DFT results

## HgSH (P2_1/c)
r2SCAN meta-GGA results
electronic dielectric permittivity ε_el (r2SCAN meta-GGA): 5.81

## AgMg2AlSe4 (Pmn2_1)
r2SCAN meta-GGA results
electronic dielectric permittivity ε_el (r2SCAN meta-GGA): 4.99

## RbNaPbO3 (C2/c)
r2SCAN meta-GGA results
electronic dielectric permittivity ε_el (r2SCAN meta-GGA): 3.57

## NaOCN (R3m)
r2SCAN meta-GGA results
electronic dielectric permittivity ε_el (r2SCAN meta-GGA): 2.14

## CdZn2Te3 (Cc)
r2SCAN meta-GGA results
electronic dielectric permittivity ε_el (r2SCAN meta-GGA): 7.76

## Mg6Ge2Si (Immm)
r2SCAN meta-GGA results
electronic dielectric permittivity ε_el (r2SCAN meta-GGA): 12.82

## H2S5 (C2/c)
r2SCAN meta-GGA results
electronic dielectric permittivity ε_el (r2SCAN meta-GGA): 3.83

## Zn3Al2S6 (R3)
r2SCAN meta-GGA results
electronic dielectric permittivity ε_el (r2SCAN meta-GGA): 4.88

## SrSi7P10 (P1)
r2SCAN meta-GGA results
electronic dielectric permittivity ε_el (r2SCAN meta-GGA): 10.17

## MgHgSn2P4 (I-4)
r2SCAN meta-GGA results
electronic dielectric permittivity ε_el (r2SCAN meta-GGA): 10.59

## Sr2BN2Cl (Pnma)
r2SCAN meta-GGA results
electronic dielectric permittivity ε_el (r2SCAN meta-GGA): 3.36

## P4O6S4 (I-4c2)
r2SCAN meta-GGA results
electronic dielectric permittivity ε_el (r2SCAN meta-GGA): 2.92

## AlSiP3 (Pnma)
r2SCAN meta-GGA results
electronic dielectric permittivity ε_el (r2SCAN meta-GGA): 11.96

## Y3In5O12 (Ia-3d)
r2SCAN meta-GGA results
electronic dielectric permittivity ε_el (r2SCAN meta-GGA): 4.18

## InTeS (P2_1/c)
r2SCAN meta-GGA results
electronic dielectric permittivity ε_el (r2SCAN meta-GGA): 11.01

## Al2GeSe (I-42d)
r2SCAN meta-GGA results
electronic dielectric permittivity ε_el (r2SCAN meta-GGA): 9.22